DFT results

We ran r2SCAN on La₆AgSn (space group I4/mmm) and found that its distance between the nearest lanthanum and silver atoms is 3.35 angstrom, its distance between the nearest lanthanum and tin atoms is 3.35 angstrom and its dNN(La–La) is 3.40 angstrom.
When YRhInAl₄ (space group P4/mmm) is calculated with r2SCAN, the rigidity modulus is 64.6 GPa, the Young's modulus is 159 GPa, the ν is 0.23, the theoretical density is 5.22 g/cm³, the bulk modulus under hydrostatic loading is 98.0 GPa and the universal anisotropy factor AU is 0.09.
We ran r2SCAN on Y₃MgAgAu₂Al₂ (space group Amm2) and found that its CIE L* is 80, its a* (CIELAB colour) is 0.00, its CIELAB b* is 3 and its colour coordinate C* (CIELAB) is 3.
We ran r2SCAN+rVV10 on C₂₄H₃₀N₈O₆S₂ (space group P1̄) and found that its n(C 2p) per atom summed over filled states is 2.8, its band center ε_2p − E_VBM of occupied C states is -5.02 eV, its n(H 1s) per atom summed over filled states is 0.6, its band center ε_1s − E_VBM of occupied H states is -6.80 eV, its n(O 2p) per atom summed over filled states is 4.9 and its band center ε_2p − E_VBM of occupied O states is -3.95 eV.